{"formula": "dangling bond of O3≡Si• type near the Si(110)/SiO2 interface", "case": "4.3 Å into the amorphous SiO2 from interface 2, total charge 0, reaction: Si• + H2O → Si-OH + H", "xc": "r²SCAN+rVV10", "remark": "one path at one site in one model; an end point may not be fully relaxed; not checked against measurements", "energy of the initial state with respect to the neutral dangling bond plus free H2O [eV]": -0.33}
{"formula": "Ga dangling bond (two Sb and one O neighbours) near the interface of Al2O3 on Ga-terminated GaSb(001)", "case": "0.2 Å into the GaSb from interface 1, the upper cation-terminated (001) face of GaSb against Al2O3, total charge 0, reaction: Ga• + H2O → Ga-OH + H", "xc": "LC-ωPBE", "remark": "one path at one site in one model; the released atom ends up bonded, not free; the reactants have a lower arrangement; not checked against measurements", "energy of the initial state with respect to the neutral dangling bond plus free H2O [eV]": 0.12}